First-principles data

LAK on r2SCAN geometries predicts that the O atom (of those within 4 Å) whose 1s level changes most at an O vacancy (charge 0) in amorphous InGaZnO4 with a low mass density of 4.75 g cm⁻³ (remark: such values missed their lab check; a learned potential made the glass; some sites aren't minima in HSE06; some sites include a lasting rearrangement of the glass) has a ¹⁷O NMR quadrupolar coupling magnitude abs(C_Q), averaged over 30 sites of 4.19 MHz, a minimum absolute nuclear quadrupole coupling constant C_Q of oxygen-17 among 30 sites of 2.46 MHz, a ¹⁷O NMR quadrupolar coupling magnitude abs(C_Q), highest of 30 sites of 5.74 MHz, a standard deviation (1σ) of the magnitude of the ¹⁷O quadrupolar coupling constant C_Q over 30 sites of 0.90 MHz, a ¹⁷O C_Q magnitude (mean of the 5 sites with 2 In and 1 Ga neighbors) of 4.50 MHz and a ¹⁷O C_Q magnitude (mean of the 5 sites with 2 In and 1 Zn neighbors) of 4.35 MHz.
HSE06 on r2SCAN geometries predicts that the O atom (of those within 4 Å) whose 1s level changes most at an O vacancy (charge +2) in amorphous In-Ga-Zn oxide (In:Ga:Zn = 1:1:4) (remark: such values missed their lab check; a learned potential made the glass; some sites include a lasting rearrangement of the glass) has a ¹⁷O NMR quadrupolar coupling magnitude abs(C_Q), averaged over 16 sites of 3.38 MHz, a minimum absolute nuclear quadrupole coupling constant C_Q of oxygen-17 among 16 sites of 1.02 MHz, a ¹⁷O NMR quadrupolar coupling magnitude abs(C_Q), highest of 16 sites of 5.96 MHz, a standard deviation (1σ) of the magnitude of the ¹⁷O quadrupolar coupling constant C_Q over 16 sites of 1.74 MHz, a size of the quadrupole coupling C_Q of ¹⁷O (mean over the 4 sites where it's bonded to 1 In, 1 Ga and 1 Zn) of 5.27 MHz and a size of the quadrupole coupling C_Q of ¹⁷O (mean over the 3 sites where it's bonded to 4 Zn) of 1.29 MHz.